First-principles data

Crystal  Space group  Case  Theory  Remark  Result
LiScAlBiO6  R3  -  DFT (LDA)  -  directional harmonic mean hole mass ⟨1/m_h*⟩⁻¹ 3.406 m_0
Mg2CdZn3Te6  P3m1  -  DFT-PBEsol  -  directional harmonic mean hole mass ⟨1/m_h*⟩⁻¹ 0.308 m_0; shear modulus (VRH average) 15.80 GPa; E_VRH 42.19 GPa; single-crystal elastic constant C11 64.70 GPa; single-crystal elastic constant C12 32.40 GPa
ordered PbS0.75Se0.25  Pmmn  -  TASK  -  directional harmonic mean hole mass ⟨1/m_h*⟩⁻¹ 0.417 m_0
VNIF3  P-1  -  HSE06+D3(BJ)  doubtful  directional harmonic mean hole mass ⟨1/m_h*⟩⁻¹ 2.858 m_0
ordered MgSb1.5As0.5  C2  -  optB86b-vdW  -  directional harmonic mean hole mass ⟨1/m_h*⟩⁻¹ 0.180 m_0; energy relative to the composition-weighted average of MgAs2 and MgSb2 in their I4122 forms 3.256 meV atom⁻¹
BaCa2ZnO4  Cmmm  -  DFT-PBEsol  -  directional harmonic mean hole mass ⟨1/m_h*⟩⁻¹ 0.840 m_0; shear modulus (VRH average) 30.49 GPa; E_VRH 82.98 GPa; Γ-point frequency of the computational cell's topmost phonon branch 481.4 cm⁻¹; Hill-averaged Poisson ratio 0.361; polycrystalline longitudinal sound velocity 5.237 km/s
BeZn5S3Te3  P3m1  -  DFT-PBEsol  doubtful: the gap is so narrow that the bands may be inverted  directional harmonic mean hole mass ⟨1/m_h*⟩⁻¹ 0.268 m_0
Ga2AlPAs2  I-4m2  -  DFT-PBEsol  -  directional harmonic mean hole mass ⟨1/m_h*⟩⁻¹ 0.172 m_0; shear modulus (VRH average) 44.62 GPa; E_VRH 111.7 GPa; single-crystal elastic constant C11 143.1 GPa; single-crystal elastic constant C12 27.47 GPa
AgIn2AlF6  Fm-3m  -  HISS  -  directional harmonic mean hole mass ⟨1/m_h*⟩⁻¹ 1.794 m_0; single-crystal elastic constant C11 73.88 GPa; single-crystal elastic constant C12 43.56 GPa; single-crystal elastic constant C44 -6.70 GPa; Γ-point frequency of the computational cell's topmost phonon branch 560.8 cm⁻¹
InGaBAlAs4  Pm  -  mTASK  -  directional harmonic mean hole mass ⟨1/m_h*⟩⁻¹ 0.125 m_0
BeZn3SeTe2S  Pmm2  -  r²SCAN+D3(BJ)  -  directional harmonic mean hole mass ⟨1/m_h*⟩⁻¹ 0.295 m_0; Γ-point frequency of the computational cell's topmost phonon branch 486.2 cm⁻¹; energy relative to the composition-weighted average of BeZn3SeTe3 and BeZn3SeS3 in their Pmm2 forms 35.06 meV atom⁻¹
ordered Ba0.75Sr0.25BrI  I4mm  -  DFT-r2SCAN  -  directional harmonic mean hole mass ⟨1/m_h*⟩⁻¹ 1.052 m_0; Γ-point frequency of the computational cell's topmost phonon branch 143.0 cm⁻¹; energy relative to the composition-weighted average of BaBrI and SrBrI in their P4/nmm forms 3.512 meV atom⁻¹
ordered Cs0.5K0.5SbS0.5Se1.5  P1  -  DFT-PBEsol  doubtful  directional harmonic mean hole mass ⟨1/m_h*⟩⁻¹ 3.431 m_0
YScAg2S4  Cmm2  -  DFT-PBEsol  -  directional harmonic mean hole mass ⟨1/m_h*⟩⁻¹ 0.569 m_0; shear modulus (VRH average) 35.73 GPa; E_VRH 92.51 GPa; Γ-point frequency of the computational cell's topmost phonon branch 319.7 cm⁻¹; energy relative to the composition-weighted average of YAgS2 and ScAgS2 in their P-421m forms 3.179 meV atom⁻¹; Hill-averaged Poisson ratio 0.295
K2Ba2BiSb  P-4m2  (1+1) SL  TASK  doubtful  directional harmonic mean hole mass ⟨1/m_h*⟩⁻¹ 1.464 m_0
Rb2LiIrI4Br2  C2/m  -  DFT-r2SCAN  -  directional harmonic mean hole mass ⟨1/m_h*⟩⁻¹ 1.879 m_0; Γ-point frequency of the computational cell's topmost phonon branch 320.8 cm⁻¹; energy relative to the composition-weighted average of Rb2LiIrBr6 and Rb2LiIrI6 in their P-3m1 forms -2.433 meV atom⁻¹
Al3GaSiO8  Cm  -  DFT-PBEsol  doubtful  directional harmonic mean hole mass ⟨1/m_h*⟩⁻¹ 4.865 m_0
Sr2MnWO6  I4/m  -  DFT-HSE06  not the ground state; doubtful  directional harmonic mean hole mass ⟨1/m_h*⟩⁻¹ 0.763 m_0
chalcopyrite zinc silicon nitride  -  -  DFT-r2SCAN  -  directional harmonic mean hole mass ⟨1/m_h*⟩⁻¹ 1.183 m_0
InPCl6  P312  -  r²SCAN+D3(BJ)  -  directional harmonic mean hole mass ⟨1/m_h*⟩⁻¹ 1.848 m_0
LuInV2O8  I-4  -  DFT-r2SCAN  doubtful  directional harmonic mean hole mass ⟨1/m_h*⟩⁻¹ 2.490 m_0
KRbSrCd2S4  Cm  -  r²SCAN+D3(BJ)-ATM  doubtful  directional harmonic mean hole mass ⟨1/m_h*⟩⁻¹ 1.123 m_0
Sn2Pt2S7Te  Cm  -  DFT-PBEsol  -  directional harmonic mean hole mass ⟨1/m_h*⟩⁻¹ 0.349 m_0; shear modulus (VRH average) 26.37 GPa; E_VRH 65.68 GPa; Hill-averaged Poisson ratio 0.245; polycrystalline longitudinal sound velocity 3.628 km/s
Ag2ZnSiSe4  I-4  -  MS-PBEl  doubtful  directional harmonic mean hole mass ⟨1/m_h*⟩⁻¹ 0.418 m_0
Cu2Ga2STe3  C2  -  DFT-PBEsol  -  directional harmonic mean hole mass ⟨1/m_h*⟩⁻¹ 0.180 m_0; shear modulus (VRH average) 28.54 GPa; E_VRH 74.32 GPa; Γ-point frequency of the computational cell's topmost phonon branch 301.9 cm⁻¹; Hill-averaged Poisson ratio 0.302; polycrystalline longitudinal sound velocity 4.168 km/s
Mg2Cd2HgS5  Imm2  -  DFT-PBEsol  -  directional harmonic mean hole mass ⟨1/m_h*⟩⁻¹ 0.417 m_0; shear modulus (VRH average) 17.26 GPa; E_VRH 47.20 GPa; Hill-averaged Poisson ratio 0.367; polycrystalline longitudinal sound velocity 4.322 km/s
BaSrAuP  F-43m  -  TM  -  directional harmonic mean hole mass ⟨1/m_h*⟩⁻¹ 0.238 m_0
K2SeI4  I4/mmm  -  DFT-r2SCAN  -  directional harmonic mean hole mass ⟨1/m_h*⟩⁻¹ 2.925 m_0
Rb2HfCl4Br2  I4/mmm  -  DFT-r2SCAN  doubtful  directional harmonic mean hole mass ⟨1/m_h*⟩⁻¹ 1.425 m_0
Be2Ge2PBiAs2  C2  -  SCAN+rVV10  doubtful: the gap is so narrow that the bands may be inverted  directional harmonic mean hole mass ⟨1/m_h*⟩⁻¹ 0.136 m_0
CdZnSn2As4  I-4  -  TASK  -  directional harmonic mean hole mass ⟨1/m_h*⟩⁻¹ 0.095 m_0
CdScInO4  Imma  -  v2-sregTM  -  directional harmonic mean hole mass ⟨1/m_h*⟩⁻¹ 2.375 m_0